Computed values

At the r2SCAN+rVV10 level, cesium zirconium telluride (Cs<sub>4</sub>ZrTe<sub>4</sub>) (space group No. 137) shows an elongation of the equilibrium morphology of 2, an ECS flatness of 1, a dominant facet family's share of the equilibrium crystal shape (ECS) area of 72 %, a surface energy weighted by Wulff facet area fractions of 0.18 J/m2 and a ΔE<sub>f</sub> (5 nm particle) of -1.200 eV/atom.
According to r²SCAN, barium iridium oxide (BaIrO<sub>5</sub>) (space group No. 2) (remark: with most of the surface rearranged) has an elongation of the equilibrium morphology of 1.1, an ECS flatness of 1.35, a dominant facet family's share of the equilibrium crystal shape (ECS) area of 34 %, a surface energy weighted by Wulff facet area fractions of 0.26 J/m2 and a ΔE<sub>f</sub> (5 nm particle) of -1.263 eV/atom.
According to r²SCAN, Zr<sub>3</sub>MnFe<sub>8</sub> intermetallic (space group No. 160) has an elongation of the equilibrium morphology of 1, an ECS flatness of 1, a dominant facet family's share of the equilibrium crystal shape (ECS) area of 29 %, a surface energy weighted by Wulff facet area fractions of 2.37 J/m2, a ΔE<sub>f</sub> (5 nm particle) of 0.086 eV/atom and a degree of sphericity of the equilibrium crystal habit of 0.98.
According to r²SCAN, titanium gallium nitride (Ti<sub>4</sub>GaN<sub>2</sub>) (space group No. 63) has an elongation of the equilibrium morphology of 1.11, an ECS flatness of 1.03, a dominant facet family's share of the equilibrium crystal shape (ECS) area of 50 %, a surface energy weighted by Wulff facet area fractions of 2.03 J/m2, a ΔE<sub>f</sub> (5 nm particle) of -1.167 eV/atom and a degree of sphericity of the equilibrium crystal habit of 0.90.
According to r2SCAN+rVV10, ordered Mg<sub>0.5</sub>Cd<sub>0.5</sub>Se (space group No. 115) has an elongation of the equilibrium morphology of 1, an ECS flatness of 1.04, a dominant facet family's share of the equilibrium crystal shape (ECS) area of 63 %, a surface energy weighted by Wulff facet area fractions of 0.56 J/m2, a ΔE<sub>f</sub> (5 nm particle) of -0.961 eV/atom and a degree of sphericity of the equilibrium crystal habit of 0.91.
At the r2SCAN+rVV10 level, zirconium tin oxide (Zr<sub>2</sub>SnO<sub>2</sub>) (space group No. 139) shows an elongation of the equilibrium morphology of 1, an ECS flatness of 1.05, a dominant facet family's share of the equilibrium crystal shape (ECS) area of 33 %, a surface energy weighted by Wulff facet area fractions of 1.335 J/m2, a ΔE<sub>f</sub> (5 nm particle) of -2.241 eV/atom and a degree of sphericity of the equilibrium crystal habit of 0.95.
According to r²SCAN, Zr<sub>4</sub>ON (space group No. 109) has an elongation of the equilibrium morphology of 1, an ECS flatness of 1.177, a dominant facet family's share of the equilibrium crystal shape (ECS) area of 64 %, a surface energy weighted by Wulff facet area fractions of 1.79 J/m2, a ΔE<sub>f</sub> (5 nm particle) of -1.431 eV/atom and a degree of sphericity of the equilibrium crystal habit of 0.93.
According to r2SCAN+rVV10, olivine-type Mn<sub>2</sub>SiS<sub>4</sub> has an elongation of the equilibrium morphology of 1.09, an ECS flatness of 1.27, a dominant facet family's share of the equilibrium crystal shape (ECS) area of 32 %, a surface energy weighted by Wulff facet area fractions of 0.60 J/m2, a ΔE<sub>f</sub> (5 nm particle) of -0.881 eV/atom and a degree of sphericity of the equilibrium crystal habit of 0.92.
At the r2SCAN+rVV10 level, Li<sub>2</sub>WO<sub>3</sub>(TeO<sub>3</sub>) (space group No. 14) (remark: with most of the surface rearranged) shows an elongation of the equilibrium morphology of 1.15, an ECS flatness of 1.15, a dominant facet family's share of the equilibrium crystal shape (ECS) area of 27 %, a surface energy weighted by Wulff facet area fractions of 0.73 J/m2, a ΔE<sub>f</sub> (5 nm particle) of -1.978 eV/atom and a degree of sphericity of the equilibrium crystal habit of 0.935.
According to r²SCAN, lanthanum manganese silicide (LaMn<sub>4</sub>Si<sub>2</sub>) (space group No. 65) has an elongation of the equilibrium morphology of 1, an ECS flatness of 1.084, a surface energy weighted by Wulff facet area fractions of 1.39 J/m2, a ΔE<sub>f</sub> (5 nm particle) of -0.216 eV/atom and a degree of sphericity of the equilibrium crystal habit of 0.96.
According to r2SCAN+U+rVV10, Ca<sub>2</sub>NiTeO<sub>6</sub> (space group No. 14) has an elongation of the equilibrium morphology of 1.04, an ECS flatness of 1.01, a dominant facet family's share of the equilibrium crystal shape (ECS) area of 22 %, a surface energy weighted by Wulff facet area fractions of 1.58 J/m2, a ΔE<sub>f</sub> (5 nm particle) of -2.110 eV/atom and a degree of sphericity of the equilibrium crystal habit of 0.96.
At the r2SCAN+rVV10 level, LaMgGa4 (space group P6/mmm) shows an elongation of the equilibrium morphology of 1, an ECS flatness of 1.13, a dominant facet family's share of the equilibrium crystal shape (ECS) area of 47 %, a surface energy weighted by Wulff facet area fractions of 1.042 J/m2, a ΔE<sub>f</sub> (5 nm particle) of -0.342 eV/atom and a degree of sphericity of the equilibrium crystal habit of 0.97.